DFT results

## tetragonal BaWO$_{4}$
r2SCAN with HSE06 band edges results
remark: only lower bounds
p-type limit of E$_{F}$ − E$_{V}$: 1.34 eV
n-type doping limit (E$_{CBM}$ − E$_{F}$): 0.78 eV

## AgGaSiS$_{4}$ [I$\bar{4}$]
r2SCAN with HSE06 band edges results
p-type limit of E$_{F}$ − E$_{V}$: 0.69 eV
n-type doping limit (E$_{CBM}$ − E$_{F}$): 1.52 eV